SevenNet-l3i5 (machine-learned potential) gives L12 Ag3Au an E_f of 0.0 eV per atom.
DFT-PBE gives simple cubic BaBiO3 an E_f of -1.8 eV per atom.
DFT-PBEsol gives MgZn4Te5 (space group R3m) an E_f of -0.5 eV per atom.
RPBE gives ZrTi3Si4 (space group Pm) an E_f of -0.8 eV per atom.
SevenNet-l3i5 (machine-learned potential) predicts that BaTaPO2 (space group P4/mmm) has an E_f of -2.0 eV per atom.
PET-MAD-S 1.6 (machine-learned potential) gives Pb3MgS4 (space group R-3m) an E_f of -0.9 eV per atom.
DFT (LDA) gives Ga4Se3S (space group P3m1) (remark: doubtful: it includes the strain energy of another functional's geometry) an E_f of -0.6 eV per atom.
optB86b-vdW gives Al4PN3 (space group P-43m) an E_f of -1.1 eV per atom.
MS2 predicts that GeSi2O6 (space group C2) has an E_f of -2.5 eV per atom.
PET-OMat-S (machine-learned potential) gives Mn2AuZn (space group P4/mmm) an E_f of 0.0 eV per atom.
DFT-PBE gives NaAgO (space group P-43m) (remark: doubtful: it includes the strain energy of another functional's geometry) an E_f of -0.6 eV per atom.
DFT (LDA) gives B6AsSb5 (space group P3m1) an E_f of 0.3 eV per atom.